Computed values

* TaVSi2As2 (space group P4mm), neutral As-on-Si antisite, 24-atom cell, from the pure elements: MS-PBEl (remark: doubtful: it includes the strain energy of another functional's geometry) defect formation energy 0.65 eV
* titanium gallium carbide Ti3GaC (space group Pm-3m, no. 221), neutral gallium-site vacancy, 40 atoms per supercell, pure elements as reference: r2SCAN+SOC defect formation energy 4.01 eV
* lithium iridium lead oxide LiIrPb2O6 (space group R3, no. 146), neutral lithium self-interstitial, 30 atoms per supercell, pure elements as reference: SevenNet-0 (machine-learned potential) defect formation energy -2.37 eV
* calcium silver silicide CaAg2Si2 (space group I4/mmm, no. 139), neutral antisite silver on the calcium sublattice, 25 atoms per supercell, pure elements as reference: hybrid DFT (HSE06) (remark: doubtful: it includes the strain energy of another functional's geometry) defect formation energy 3.40 eV
* titanium nickel silicide TiNiSi4 (space group C2/m, no. 12), neutral titanium-site vacancy, 36 atoms per supercell, pure elements as reference: PET-OMat-S (machine-learned potential) defect formation energy 2.71 eV
* PtZn3 (space group Pm-3m), neutral Zn vacancy, 32-atom cell, Zn-rich: DFT (r2SCAN) defect formation energy 0.78 eV
* Mg-La-Cu compound MgLaCu (space group P-62m, no. 189), neutral copper-site vacancy (9-fold site), 27 atoms per supercell, pure elements as reference: DFT-PBEsol defect formation energy 0.70 eV
* magnesium ruthenium arsenide MgRuAs (space group Pnma, no. 62), neutral arsenic self-interstitial, 24 atoms per supercell, pure elements as reference: hybrid DFT (HSE06) (remark: doubtful: it includes the strain energy of another functional's geometry) defect formation energy 2.49 eV
* Zr4C3O (space group Cmmm, no. 65), neutral oxygen-site vacancy, 32 atoms per supercell, pure elements as reference: MACE-MPA-0 (machine-learned potential) defect formation energy 5.55 eV
* GaAl4P2As3 (space group Imm2, no. 44), neutral phosphorus-site vacancy (next to 4 Al), 30 atoms per supercell, pure elements as reference: MACE-MPA-0 (machine-learned potential) defect formation energy 3.65 eV
* indium gallium aluminum phosphide In2GaAlP4 (space group Amm2, no. 38), neutral indium-site vacancy, 32 atoms per supercell, pure elements as reference: DFT-PBEsol defect formation energy 4.14 eV
* ordered Ta0.5Nb0.5C (space group P-1, no. 2), neutral hydrogen at an interstitial site, 32 atoms per supercell, pure elements as reference: hybrid DFT (HSE06) (remark: doubtful: it includes the strain energy of another functional's geometry) defect formation energy 1.84 eV
* hafnium molybdenum nitride HfMo2N3 (space group P6_322, no. 182), neutral oxygen at an interstitial site, 36 atoms per supercell, pure elements as reference: DFT (r2SCAN) defect formation energy 2.25 eV
* K2MgC2O6 (space group R-3m, no. 166), neutral oxygen-site vacancy, 44 atoms per supercell, pure elements as reference: DFT (LDA) (remark: doubtful: it includes the strain energy of another functional's geometry) defect formation energy 5.55 eV
* Nb4AsP3 (space group Pm), neutral P vacancy (site 1 of 6), 32-atom cell, from the pure elements: vdW-DF2 (remark: doubtful: it includes the strain energy of another functional's geometry) defect formation energy 3.16 eV
* ordered Cd0.5Zn0.5S (space group F-43m, no. 216), neutral sulfur-site vacancy (next to 4 Cd), 32 atoms per supercell, pure elements as reference: r2SCAN+D3(BJ) (remark: doubtful: it includes the strain energy of another functional's geometry) defect formation energy 2.40 eV
* Ru6CoCuAl8 (space group P4/mmm), neutral Co-on-Ru antisite (site 3 of 4), 32-atom cell, from the pure elements: N12 defect formation energy -0.04 eV
* YMnGeO5 (space group P-1, no. 2), neutral antisite manganese on the germanium sublattice, 32 atoms per supercell, pure elements as reference: r2SCAN+rVV10 (remark: doubtful: it includes the strain energy of another functional's geometry) defect formation energy 0.65 eV
* Ti-Ru-Al compound TiRu6Al5 (space group I4/mmm, no. 139), neutral aluminum-site vacancy (site 2 of 3), 24 atoms per supercell, pure elements as reference: PET-MAD-S 1.6 (machine-learned potential) defect formation energy 4.65 eV
* Cd6ZnSe3Te4 (space group P1, no. 1), neutral antisite selenium on the tellurium sublattice (site 2 of 4), 28 atoms per supercell, pure elements as reference: DFT (r2SCAN) defect formation energy -0.41 eV
* Y3N2 (space group R-3m), neutral N interstitial, 35-atom cell, N-rich: r2SCAN-L (remark: doubtful: it includes the strain energy of another functional's geometry) defect formation energy -3.30 eV
* Ta-Mo compound Ta7Mo (space group P2/m, no. 10), neutral antisite tantalum on the molybdenum sublattice, tantalum-rich, 32 atoms/cell: DFT (r2SCAN) defect formation energy -0.05 eV
* Cd3ZnSTe3 (space group R3m), neutral Te interstitial, 32-atom cell, from the pure elements: hybrid DFT (HSE06) defect formation energy 1.71 eV
* W-Mo compound W2Mo (space group Cmmm, no. 65), neutral tungsten-site vacancy (next to 4 Mo and 4 W), tungsten-rich, 24 atoms/cell: PET-OMAD-S (machine-learned potential) defect formation energy 3.36 eV